With r²SCAN ΔSCF on r²SCAN+rVV10 geometries, we obtain for a surface Rh atom (bonded to 9 Rh, and to N and Hf of the adsorbate; 0.2 Å above the adsorbate-free surface's top heavy atom; one of 3 alike) beside intact adsorbed Hf(NMe2)4 on bare (111)-oriented rhodium surface (θ = 1.01 nm⁻²) (remark: its lab check passed, but had no case like this) a Rh 3d5/2 core-level binding energy relative to E_F (calibrated against one experimental peak) of 307.19 eV, a Rh 3d5/2 binding energy shift relative to the substrate peak of -0.03 eV, an initial-state term of ΔE_B(Rh 3d5/2) relative to the substrate line of -0.23 eV and a final-state contribution to the Rh 3d5/2 core-level shift relative to the substrate peak of 0.20 eV.